First-principles data

- Co impurity at the bcc W Σ7 (321)[-111] symmetric tilt GB, most open W substitutional site, solute coverage 1/0.94 nm⁻²: r²SCAN (remark: this method missed its lab check) energy change on moving the solute from a substitutional site in bulk W to the segregation site 0.05 eV